Simulation summary

r2SCAN gives the β-Na2ThF6(01-11) surface (terminated by a half layer of F over F and F, from the bulk band edges) an EA of 2.2 eV. HSE06 predicts that the Bi2MgS4(001) surface [C2/m, No. 12] (terminated by S over Bi, from the bulk band edges) has an EA of 3.4 eV. HSE06 gives the Rb2CrF5(001) surface [Pnma, No. 62] (terminated by Rb over F, from the bulk band edges) an EA of 0.3 eV. HSE06 gives the alpha-MnMoO4-type chromium(III) vanadate(010) surface (terminated by 2 O (out of 6 O) over Cr, a half layer of V, 4 O (out of 6 O) and Cr2V2O4, from the bulk band edges) an EA of 4.0 eV. HSE06 gives the (101) surface of MgSn2O3 [Pnma] (ending in Sn (out of SnO) over O (out of Sn2O), Sn, O, Mg, O, 2 Sn (out of Sn2O), O (out of SnO) and O, from the bulk band edges) an EA of 3.5 eV. r2SCAN gives the (100) surface plane of okayamalite (Ca2SiB2O7) (terminated by O over Ca, from the bulk band edges) an EA of -0.3 eV. r2SCAN predicts that the (01-12) surface of Ca4PtO6 [R-3c] (ending in half a plane of O over half a plane of PtO and Ca, from the bulk band edges) has an EA of 2.5 eV. HSE06 gives the Ba2InIrO6(20-1) surface [C2/m, No. 12] (terminated by Ba over O, from the bulk band edges) an EA of 2.8 eV. HSE06 gives the K6MnS4(11-20) surface [P6_3mc, No. 186] (terminated by K over KS, from the bulk band edges) an EA of 0.2 eV. r²SCAN+rVV10 gives the rock-salt barium monotelluride(210) surface [Fm-3m, No. 225] (terminated by BaTe over BaTe, from the bulk band edges) an EA of 2.7 eV. Experiment gives BaTe (cubic, Fm-3m) an electron affinity of 1.43 eV (298 K). r2SCAN gives the Ag2CdZn3Ga2S8(011) surface [P1, No. 1] (terminated by AgS over CdS, from the bulk band edges) an EA of 4.1 eV. HSE06 gives the B-diniobium pentoxide(100) surface [C2/c, No. 15] (terminated by O over Nb, from the bulk band edges) an EA of 4.6 eV. As measured, Nb2O5 (phase not stated) has an electron affinity of 4.25 eV. HSE06 predicts that the (010) surface of CdZn3Se4 [Amm2] (ending in Se over 2 Zn, from the bulk band edges) has an EA of 4.2 eV. HSE06 predicts that the (01-15) surface of SmCuO2 [R-3m] (ending in half a plane of SmO2 over Cu, from the bulk band edges) (remark: 4f levels left out) has an EA of 2.1 eV. HSE06 predicts that the Ca2InRhO6(001) surface [P2_1/c, No. 14] (terminated by O over O, InRh, O, O and O, from the bulk band edges) has an EA of 5.2 eV. HSE06 gives the (10-10) surface of BiRuSbO6 [P-31c] (ending in half a plane of Bi2O4 over RuSb, from the bulk band edges) an EA of 4.2 eV. r²SCAN+U predicts that the KNa2FeO3(001) surface [Pnma, No. 62] (terminated by 2 Na over O, from the bulk band edges) has an EA of 0.4 eV. HSE06 gives the Ag2SnTe3(100) surface [Cmc2_1, No. 36] (terminated by AgTe over SnTe, from the bulk band edges) an EA of 4.5 eV. HSE06 gives the Mg2CdZnS4(102) surface [I-42m, No. 121] (terminated by Mg2CdZnS4 over Mg2CdZnS4, from the bulk band edges) an EA of 3.5 eV. r2SCAN gives the (010) surface plane of BaTi2O5 (BT2) [C2/m, No. 12] (terminated by BaTi2O5 over BaTi2O5, from the bulk band edges) an EA of 3.1 eV. r2SCAN gives the Rb2In3(102) surface [I4/mmm, No. 139] (terminated by RbIn2 over Rb2In2, from the bulk band edges) an EA of 1.7 eV. r2SCAN gives the (001) surface plane of KNbF6 (potassium hexafluoroniobate(V)) [P4_2/mcm, No. 132] (terminated by a half layer of K over 2 F, from the bulk band edges) an EA of 2.8 eV. HSE06 gives the InV2O6(010) surface [C2, No. 5] (terminated by V over 2 O, from the bulk band edges) an EA of 6.7 eV. HSE06 gives the ordered Hg0.5Cd0.5Te(112) surface [P-4m2, No. 115] (terminated by HgCdTe2 over HgCdTe2, from the bulk band edges) an EA of 4.7 eV.